Computed values

Br₄Cl₂RuTl₂ (C2/m), (001) surface, thickness t = 5.8 Å | DFT-HSE06 (remark: doubtful: this k-mesh is coarse for a metal) | electron affinity 5.52 eV
I₂La₂Pb (R3̄m), atomically thin sheet, number of layers: 1 | rVV10 | electron affinity 4.17 eV
Hf2ZrS4Se2 (C2), sheet, 3 layers | DFT (LDA) | electron affinity 5.47 eV
PtSe₆SnTi (P312), atomically thin sheet, 2-layer-thick film | DFT (LDA) | electron affinity 5.63 eV
AlAs₂In₂P (I4̄m2), (100) surface, thickness t = 6.2 Å | DFT-r2SCAN | electron affinity 4.62 eV
AsOYZn (R3̄m), (112̄0) surface, thickness t = 9.8 Å | DFT (LDA) | electron affinity 3.22 eV
O₇Sc₂Zr₂ (C2/m), (110) surface, thickness t = 5.3 Å | mTASK | electron affinity 1.03 eV
N₂S₂Sr₅ (C2/m), (100) surface, thickness t = 11.3 Å | r2SCAN+D3(BJ)+SOC | electron affinity 1.93 eV
CuInO₃ (R3m), (112̄0) surface, thickness t = 10.2 Å | OFR2 (remark: doubtful: the cells may differ in a second way, such as a distortion that only some of them made, so their differences needn't come from the stated change) | electron affinity 5.56 eV
AgCuF₃ (Pnma), (100) surface, thickness t = 8.3 Å | HISS (remark: doubtful) | electron affinity 4.19 eV
F₇In₃Se, atomically thin sheet | DFT (LDA) (remark: doubtful) | electron affinity 4.65 eV
CoSb2O3Br2 (P-1), sheet, 2 layers | DFT-r2SCAN (remark: not the ground state) | electron affinity 3.98 eV